{"formula": "GaN", "case": "(V_Ga + S_N) complex, q = +1, C3v", "xc": "r2SCAN", "remark": "the ground state's spin is unsure", "average distance between the defect S atom and 3 neighboring Ga atoms [Å]": 2.293, "total magnetic moment (spin contribution) [Bohr magnetons]": 3}